surface reaction N<sub>2</sub>H<sub>4</sub>(ads) → 2 NH<sub>2</sub>(ads) on Ir(111) with NH preadsorbed at a coverage of 7.8 nm⁻², supercell area of 1.03 nm² by r2SCAN+rVV10//rev-vdW-DF2 (remark: the same calculation in rev-vdW-DF2 missed its lab check on clean surfaces' barriers; the barrier may be too high, as the path starts above the reactants' lowest state; the layer rearranges into a higher form than its reference, and a lower one may exist) => reverse barrier height, E<sub>b</sub>,rev, from products at infinite separation on the surface 1.37 eV, difference in gas-referenced transition-state energy between the covered and clean surfaces (covered − clean) 1.21 eV
amorphous Al2SiO5, reaction Si-O + NH3 → Si-NH2 + H-O of one molecule with one Si-O bond, at one 1.61 Å bond picked for a low transition state, with the attacked Si bonded to 4 O, and the leaving O to 1 Si and 1 Al at an angle of 122° to the bond by r2SCAN on r2SCAN+rVV10 geometries (remark: barely checked against measurements; a learned potential made the glass; other bonds change too; probably about 0.2 eV too low, to judge by coupled cluster on molecules; the search is unsure in glasses with a metal; includes the molecule's move from another atom, where it may react more easily; the attacked bond doesn't fully break) => reaction barrier measured from the molecule's most stable state beside the bond 1.22 eV
CsCl-type LaTl, crystal structure from r2SCAN by r2SCAN + SOC => ρ₀λ product (constant mean free path approximation) 26.7 ×10⁻¹⁶ Ω m²
the gas-phase abstraction AlCl3 + SiCl3 → AlCl2 + SiCl4 by ωB97M-V//ωB97X-D3(BJ) => quantum tunnelling correction factor at 100 °C from the Eckart model for the highest transition state 1, quantum tunnelling correction factor at 200 °C from the Eckart model for the highest transition state 1, quantum tunnelling correction factor at 300 °C from the Eckart model for the highest transition state 1, quantum tunnelling correction factor at 400 °C from the Eckart model for the highest transition state 1
beta-Ga2O3 (C2/m), H on O's site, threefold (two tetrahedral Ga neighbors) O site, charge +1, no free-carrier scattering, 1e20 defects/cm³, averaged over directions by HSE06 (partly with r2SCAN force constants) + T-matrix and Boltzmann transport (remark: the same calculation in r2SCAN missed its lab check on dopants that give free carriers; the defect's scattering is probably a little low; probably a little high, from the phonon mesh) => relative lowering of the 300 K lattice thermal conductivity 8.2 %, thermal resistivity increment ΔW (300 K) 5.5 m K/kW
gaseous TiH4 by PBE0-D3(BJ) => Ti-H bond length (central atom to ligand) 1.694 Å, IAO charge on the central Ti 1.22 e, Bader partial charge on the Ti centre 1.91 e
4H-SiC (P6<sub>3</sub>mc, #186), Fe<sub>i</sub> diffusion, path: the lowest for long-range travel within one plane, charge +2 by r²SCAN (remark: a change of spin could lower the barrier; a rival form or path lies close; the supercell may bias an open shell's anisotropy; not checked against measurements) => lowest principal value of the elastic dipole difference, saddle point minus orientation-averaged ground state (positive = expansive) 3.1 eV, second-largest eigenvalue of the migration dipole tensor P<sub>sad</sub> − ⟨P<sub>gs</sub>⟩, ground state averaged over its orientations, positive sign for dilation 13.8 eV, maximum eigenvalue of the elastic dipole difference P<sub>saddle</sub> − ⟨P<sub>gs</sub>⟩, with ⟨ ⟩ the average over orientations (positive = expansive) 23.8 eV
gas-phase dissociative ionization e⁻ + Si(vinyl)F3 → SiF3 + C2H3⁺ + 2 e⁻ by ωB97M-V//ωB97X-D3(BJ) (remark: not checked against measurements) => thermochemical threshold at 0 K 13.15 eV
bare Co(0001) surface, surface Co atom (bonded to 9 Co, and to C of the adsorbate; 0.1 Å above the adsorbate-free surface's top heavy atom; one of 3 alike) beside intact adsorbed benzene, coverage = 1.19/nm2 by r2SCAN+rVV10 => shortest Co–Co bond length 2.44 Å, max. Co-Co bond distance 2.56 Å, substrate–adsorbate bond distance d(Co–C) 2.01 Å
amorphous InGaZnO_x (In/Ga/Zn molar ratio 1/4/1), O atom (bonded to 3 Ga; 1.55 Å from the defect) at interstitial H (charge +1; as a hydroxyl; nearest metals In at 2.4 Å, Ga at 2.5 Å, Ga at 2.6 Å, Ga at 2.8 Å and Ga at 3.0 Å) by HSE06 on r2SCAN geometries (remark: such values missed their lab check; a learned potential made the glass) => ¹⁷O QCC (C_Q) -3.63 MHz
bare Ru(0001) surface, C atom (bonded to 3 H and C; one of 2 alike) of intact adsorbed SiMe3(NEt2), coverage = 0.99/nm2 by PBEsol ΔSCF on r2SCAN+rVV10 geometries (remark: not checked against measurements; the hole is probably overscreened in this small cell; a charge-transfer final state, so the main line may lie higher) => core-level C 1s binding-energy shift (relative to C bonded to 3 H and C in gaseous SiMe3(NEt2), after adding the adsorbate-free surface's work function) 0.18 eV
bare C54-TiSi2(001), O atom (in OH; bonded to H, and to Si and Ti of the surface; donating an H bond to O) of reacted H2O2 (split into OH (on Ti) and OH (on Si and Ti)), coverage 0.64 per nm² by r2SCAN on r2SCAN+rVV10 geometries (remark: the thin slab distorts; the surface is metastable, as it has a lower form; other products may be lower) => atoms-in-molecules (AIM) charge on O in the ground state -1.49 e, Bader charge on core-ionised O, counting the hole's positive charge -0.94 e, change in adsorbate Bader electron population from the ground state to the core-hole state (overestimates electron transfer) 0.35
reaction SiOH* → OH* + Si* on Ru/Si-terminated CsCl-type RuSi(110) by harmonic transition-state theory on RPBE//rev-vdW-DF2 (remark: no saddle was found on the path) => log10(k<sub>f</sub>/s⁻¹) at 200 °C -2.6, log10(k<sub>f</sub>/s⁻¹) at 300 °C 0.2, log10(k<sub>f</sub>/s⁻¹) at 400 °C 2.1, common logarithm of the rate constant of the back reaction in s⁻¹ per site, at 300 °C and unit coverages 9.9
gaseous In(NH2), name: amidoindium by ωB97M-V//ωB97X-D3(BJ) (remark: not checked against measurements) => VIE 8.65 eV, IP_ad 7.90 eV
F/O/Mo(110) (10.7 F nm⁻² adsorbed after ½ ML O in threefold hollows with 2×1 order), removal of one surface atom as MoO2F2(g), 1.12 nm² supercell by r2SCAN+rVV10 (remark: not checked against measurements; a rebuilt layer, which a real surface needn't reach; an upper bound) => ΔE<sub>rem</sub> (minimum over sites found, any ligands supplied by the surface) 1.81 eV
intermetallic SrGa<sub>2</sub> (P6/mmm, #191), crystal structure from r2SCAN by HSE => average Fermi velocity 7.16 ×10⁵ m/s
the aqueous cleavage of the Si-O bond of Si(OH)3-OSi(OH)3 (a cluster model of SiO2) by NH3, 3 further explicit waters, etchant at 1 mol/L, associative path by r2SCAN-D4/SMD//B3LYP-D4 (remark: this method missed its lab check) => reactant-complex free energy at 25 °C, referenced to the free reactants -2.9 kJ mol⁻¹, Gibbs free energy change at 25 °C from the separated reactants to transition state 1 (Si-N bond-forming step) 38.4 kJ mol⁻¹, free energy of the adduct intermediate relative to the isolated reactants at 25 °C 24.1 kJ mol⁻¹, relative free energy of TS2 at 25 °C (Si-O cleavage, separated reactants taken as zero) 85.2 kJ mol⁻¹, relative Gibbs energy of the post-reaction complex (25 °C, separated reactants as zero) 37.0 kJ mol⁻¹
Si(100)-(2×1), with one H on each dimer atom, C atom (in C3H9Si; bonded to 3 H and Si; one of 3 alike) of the adsorbed product of the step Si-H* + SiMe3(NMe2) → Si-SiMe3* + HNMe2, coverage 0.85 per nm² by HSE06 ΔSCF on r2SCAN+rVV10 geometries (remark: not checked against measurements; the product may have lower forms) => C 1s core-electron binding energy (CEBE) relative to that of C with 3 H and one Si as bonded neighbours in the free Me3SiNMe2 molecule -1.04 eV
H_i in a-In-Ga-Zn-O (In:Ga:Zn = 2:1:1), model 8 (171 atoms/cell) by HISS + transition-state theory with r2SCAN prefactors (remark: a learned potential made the glass; the activation energy is too high, to judge by measurements) => effective activation energy of defect diffusion, charge state +1, 100 to 400 °C 1.61 eV, log10 of the diffusion pre-exponential factor D<sub>0</sub> in cm²/s, charge state +1, 100 to 400 °C -2.2
the reaction AlCpCl* → AlCl* + (Cp)* on Al/Co-terminated CoAl(110) by rev-vdW-DF2 (remark: this method puts whole depositions too far uphill) => ΔE of reaction with adsorbates at infinite separation 0.20 eV
gas-phase dissociative electron attachment e⁻ + Ge(OEt) → Ge⁻ + OEt by PBE0-D3(BJ)//ωB97X-D3(BJ) (remark: not checked against measurements; a structure keeps a stray imaginary mode) => thermochemical threshold at 0 K 2.22 eV
F on O's site in amorphous In-Ga-Zn oxide (In:Ga:Zn = 5:1:3), at an O site originally bonded to Ga at 1.79 Å, Zn at 1.88 Å, In at 2.10 Å by HSE06 (relaxed in HSE06) (remark: a learned potential made the glass; not checked against measurements; one site in one model) => ΔE for filling V_O with ½F<sub>2</sub> (q = 0 → +1, E<sub>F</sub> = E<sub>CBM</sub>, negative if favorable) -4.45 eV, ΔE for filling V_O with ½F<sub>2</sub> (q = +2 → +1, E<sub>F</sub> = E<sub>CBM</sub>, negative if favorable) -3.91 eV
one iridium atom incorporated on the molybdenum sublattice of tetragonal MoSi<sub>2</sub> at 5.0 Å below the silicon-terminated (112) face by RPBE on rescaled rev-vdW-DF2 geometries (remark: the same calculation in rev-vdW-DF2 missed its lab check on pure metals) => reaction energy ΔE for host + Ir(s) → Ir-substituted host + Mo(s) 0.43 eV
gaseous CrO2HEt, name: ethylhydridodioxochromium by ωB97M-V//ωB97X-D3(BJ) => contribution of chromium 3d atomic orbitals to the molecular orbital holding the excess electron in the rearranged anion 76 %, contribution of oxygen 2p atomic orbitals to the molecular orbital holding the excess electron in the rearranged anion 15 %, part of the additional electron's orbital in the structurally rearranged anion not attributable to the isolated atoms' occupied shells 5 %, excess-electron orbital RMS radius, rearranged anion 1.1 Å
the gas-phase ion-pair formation e⁻ + Se(OH)(OEt) → Se(OH)⁻ + OEt⁺ (rearranged) + e⁻ by B2GP-PLYP-D3(BJ)//ωB97X-D3(BJ) (remark: not checked against measurements) => thermochemical threshold at 0 K 7.01 eV
Hf<sub>0.5</sub>Zr<sub>0.5</sub>O<sub>2</sub> (polar orthorhombic Pca2₁) doped with Gd on 6.25% of the cation sublattice and charge-balanced by vacancies on 1.56% of O sites, (111) film, 0% epitaxial strain, one Hf<sub>15</sub>Zr<sub>15</sub>Gd<sub>2</sub>O<sub>63</sub> SQS supercell by r2SCAN+rVV10 => Born effective charge Z* of Gd (average) 4.03 e, Born effective charge Z* of Hf (average) 5.22 e, Born effective charge Z* of Zr (average) 5.29 e, Born effective charge Z* of O (average) -2.63 e
β-Si3N4(0001) with 6.0 NH2 and 6.0 NH per nm², C atom (in C9H24HfN3; bonded to 3 H and N; C-N 1.45 Å) of the adsorbed product of the step N-H* + Hf(NEtMe)4 → N-Hf(NEtMe)3* + HNEtMe, coverage 0.67 per nm² by r2SCAN+rVV10 (remark: the product may have lower forms) => distance from C to its nearest bonded H neighbour 1.09 Å, C-H bond length (max) 1.10 Å, height above the topmost non-hydrogen atom of the adsorbate-free surface 2.9 Å
single gas-phase pair of neutral He and Cs atoms, lowest-energy electronic solution found, vs. two non-interacting atoms by scalar-relativistic r2SCAN (remark: not checked against measurements) => interaction energy at a separation of 0.35 Å 667.7 eV, interaction energy at a separation of 0.4 Å 485.9 eV, interaction energy at a separation of 0.45 Å 365.8 eV, interaction energy at a separation of 0.5 Å 281.8 eV, interaction energy at a separation of 0.6 Å 173.1 eV, interaction energy at a separation of 0.7 Å 109.2 eV
reaction Rh(C2H4)2(Cp)* → Rh(cyclo[CCHCHCHCH])(C2H4)2* + H* on Rh(111) precovered with 1.9 (Cp) per nm², supercell area of 1.57 nm² by harmonic transition-state theory on RPBE//rev-vdW-DF2 (remark: may be too fast, as any rise to the separated fragments isn't counted; the reactant is unbound in this method, so this means little) => log10(k<sub>f</sub>/s⁻¹) at 200 °C 9.9, log10(k<sub>f</sub>/s⁻¹) at 300 °C 10.5, log10(k<sub>f</sub>/s⁻¹) at 400 °C 10.9
pristine W(110), (benzene)(1,3-cyclohexadiene)ruthenium adsorbed, surface cell area 1.13 nm² by RPBE//r2SCAN+rVV10 (remark: not checked against measurements; crowded by its periodic images; the adsorbed molecule has a nearly broken bond) => adsorption energy of the intact molecule, negative when bound -1.63 eV
wurtzite AlN (P63mc), H on N's site, charge -1, 1 unpaired electron, H relaxed off the site, like an interstitial beside a vacancy, no free-carrier scattering, 1e20 defects/cm³ by HSE06 (partly with r2SCAN force constants) + T-matrix and Boltzmann transport (remark: the same calculation in r2SCAN missed its lab check on dopants that give free carriers; leaves out scattering by the defect's spin or reorientation; the change in the bonds probably reaches beyond the atoms calculated; from a small supercell, whose images affect the defect strongly; rough, as a distortion around the defect is nearly unstable) => ⟨τ<sub>ph</sub>-def⁻¹⟩ at 2 THz (mass difference only) 0.025 ns⁻¹, ⟨τ<sub>ph</sub>-def⁻¹⟩ at 3 THz (mass difference only) 0.12 ns⁻¹, ⟨τ<sub>ph</sub>-def⁻¹⟩ at 4 THz (mass difference only) 0.35 ns⁻¹, ⟨τ<sub>ph</sub>-def⁻¹⟩ at 6 THz (mass difference only) 1.6 ns⁻¹, ⟨τ<sub>ph</sub>-def⁻¹⟩ at 8 THz (mass difference only) 7.4 ns⁻¹, ⟨τ<sub>ph</sub>-def⁻¹⟩ at 12 THz (mass difference only) 5.7 ns⁻¹
the gas-phase ligand exchange Zn(C2H5)2 + Al(CH3)3 → Zn(C2H5)(CH3) + Al(C2H5)(CH3)2 by ωB97X-D3(BJ) => length of the first reactant's zinc–carbon bond undergoing reaction 1.96 Å, Mayer's bond order for the reacting zinc-carbon bond in the first-listed reactant 0.97, Hirshfeld partial charge on the Zn atom of the first reactant 0.48 e, second reactant's reacting Al–C bond length 1.96 Å, Mayer bond order in reactant 2 of the Al–C bond involved in the reaction 1.05, Hirshfeld partial charge on the Al atom of the second reactant 0.59 e